Calculated properties

monoclinic La6 S2 Sb1 Te3 (space group C2/m), (0 1 0) surface plane, 19.6 Å film by r2SCAN+SOC => work function φ 2.33 eV
orthorhombic Au1 O3 Ra2 (space group Immm), (0 0 1) surface plane, 20.1 Å film by MGGAC => work function φ 1.29 eV
cubic Al1 Co1 Ni1 Ta1 (space group F-43m), (1 1 0) surface plane, 6.3 Å film by DFT (PBEsol) => work function φ 4.52 eV
trigonal Al2 C2 Cr1 Nb3 (space group P3m1), (11-20) surface plane, 7.6 Å film by r2SCAN meta-GGA (remark: doubtful) => work function φ 3.63 eV
tetragonal Al2 Hf1 Ti2 (space group P4/mbm), (1 0 0) surface plane, 14.7 Å film by mBEEF => work function φ 3.98 eV
tetragonal Mo2 Pd1 V3 (space group P4/mmm), (1 0 1) surface plane, 8.7 Å film by DFT (PBEsol) => work function φ 3.74 eV
monoclinic Fe4 Mn1 Ni2 Pt1 (space group Cm), (0 1 0) surface plane, 6.8 Å film by DFT-LDA => work function φ 4.11 eV
hexagonal Mg2 Ni1 Si1 (space group P63/mmc), (11-20) surface plane, 6.1 Å film by HSE06 hybrid DFT => work function φ 4.02 eV
tetragonal Ag4 Au5 Ge1 (space group P4/mmm), (1 0 1) surface plane, 11.4 Å film by HSE06 hybrid DFT => work function φ 4.54 eV
monoclinic Ag3 Au4 Sn2 (space group C2/m), (1 0 0) surface plane, 8.7 Å film by HSE06 hybrid DFT (remark: doubtful: the cells may differ in a second way, such as a distortion that only some of them made, so their differences needn't come from the stated change) => work function φ 4.22 eV
Hf2NbVN4 (space group Cm), (010) surface, 6.2 Å film by r2SCAN meta-GGA => work function φ 3.46 eV
Au1 Ge1 La2, (110)-oriented slab, about 10 Å thick (on the ordered crystal's own axes), with Ce for the outermost La by DFT (PBEsol) => work function φ 2.95 eV
tetragonal Mg1 Rh5 Ta4 (space group P4/mmm), (1 1 0) surface plane, 8.2 Å film by MS-PBEl => work function φ 4.40 eV
orthorhombic Nb1 Pd1 Si1 (space group Pnma), (0 1 0) surface plane, 7.5 Å film by r2SCAN meta-GGA => work function φ 4.38 eV
orthorhombic Ti3 W4 (space group Fmm2), (1 0 0) surface plane, 7.9 Å film by AM05 => work function φ 3.13 eV
LaPdGaAl2, (100) film, about 9 Å thick ({100} on the underlying tetragonal axes), with In for the outermost Al by r2SCAN meta-GGA => work function φ 4.10 eV
hexagonal Cu7 Zn2 (space group P-62m), (10-10) surface plane, 18.0 Å film by r2SCAN meta-GGA => work function φ 4.76 eV
cubic Sr1 Tl1 (space group Pm-3m), (1 1 0) surface plane, 14.2 Å film by r2SCAN meta-GGA => work function φ 3.14 eV
hexagonal Ba1 Ga1 Zn1 (space group P63/mmc), (11-20) surface plane, 6.5 Å film by HSE06 hybrid DFT => work function φ 2.91 eV
Rh1 Zn1, (110)-oriented slab, about 10 Å thick, with Au for the outermost Rh by OFR2 => work function φ 4.85 eV
orthorhombic Hf3 Pt2 Sc1 (space group Pmc21), (1 1 0) surface plane, 7.9 Å film by MS0 => work function φ 3.28 eV
hexagonal Ga1 La1 Ni2 (space group P63/mmc), (10-10) surface plane, 3.6 Å film by HSEsol => work function φ 3.03 eV
HfNbTi3C5 (space group I4mm), (110) surface, 6.6 Å film by DFT (PBEsol) => work function φ 4.04 eV
MoAl4 (space group I4/m), (100) surface, 16.4 Å film by TM => work function φ 4.60 eV